Calculated properties

Zr₂N₂Se (space group No. 194), Fe_Zr defect by r2SCAN with HSE06 band edges (remark: further charges may be stable) → full width at half maximum of the emission band at 300 K for electron capture at charge 0 0.43 eV
α-V2O5 (space group Pmmn), O vacancy, site 4e at 0.25 0.1 0.49 by HSE06 (remark: further charges may be stable) → free-to-bound emission linewidth at 300 K (hole capture in charge state +1) 0.65 eV
TiGeO₄ (space group No. 65), Nb_Ti defect by r2SCAN with HSE06 band edges (remark: further charges may be stable) → free-to-bound emission linewidth at 300 K (hole capture in charge state 0) 0.58 eV
2H-MoS₂, K_Mo defect by DD-RSH-CAM → full width at half maximum of the emission band at 300 K for electron capture at charge -1 0.23 eV